Simulation summary

Na2LaO6I (R-3, no. 148), under biaxial strain of -2% in the (11-20) plane
functional: r²SCAN+rVV10
volume: 13.3 Å³/atom

LuNi2Si2 (I4/mmm, no. 139)
functional: hybrid DFT (HSE06)
volume: 14.3 Å³/atom